* IrMn2Si (F-43m, cubic): r2SCAN (remark: doubtful) C11 82.77 GPa, C12 160.2 GPa, C44 67.07 GPa
* MnLiCs2H6 (P-3m1, trigonal), O on the H site, 16.7% O doping: PBEsol+DMFT largest lasting magnetic moment of any d shell in the paramagnetic regime 3.157 Bohr magnetons, highest instantaneous on-site magnetic moment of the d electrons 3.370 Bohr magnetons
* Ni2Co5Rh (Pmmn, orthorhombic), (100) facet, 4.0 Å slab: PBEsol DOS near E_F (about ±0.2 eV) 1.129 states/eV per atom, largest atomic spin magnetic moment 1.869 Bohr magnetons
* Bi2SnMg (I-42d, tetragonal), (110) facet, 14.2 Å slab: r2SCAN computed bandgap 0.4 eV
* Zn3MgS2Te2 (Pm, monoclinic): PBEsol bulk modulus K 55 GPa
* Cr5V3 (Cmmm, orthorhombic), neutral vacancy on the Cr sublattice (site 1 of 3), calculated in a cell of 32 atoms: N12 DOS near E_F (about ±0.4 eV) 0.990 states/eV per atom
* BiBaLi (P6_3/mmc, hexagonal), neutral vacancy on the Li sublattice, calculated in a cell of 24 atoms: HSE06 computed widest gap in the density of states around E_F 0.985 eV, computed energy of the lowest unoccupied state relative to the highest occupied state 0.000 eV
* Ti4AgZn (P4/mmm): SCAN+rVV10 DOS near E_F (about ±0.4 eV) 0.703 states/eV per atom
* Al2GaInP4 (I-42m, tetragonal), (100) facet, 11.1 Å slab: PBEsol surface energy per unit area 1.2 J/m²
* Al4AgPt3Sr2 (P-4m2, tetragonal): HSE12s DOS near E_F (about ±0.4 eV) 0.451 states/eV per atom
* CdGePAs (Cc, monoclinic), (010) facet, 12.4 Å slab: LDA ionisation energy 5.4 eV
* GaNi6W (P4/mmm, tetragonal), Si on the Ga site, 1 out of 4: HSE06 ΔE_sub -0.1 eV